r²SCAN gives Sc₃S₄ [Cmmm] a product λ⟨ω²⟩ of EPC constant and mean square phonon frequency in r2SCAN, with any SOC correction of 191 meV² and a logarithmic average phonon frequency ω_log of 26.3 meV.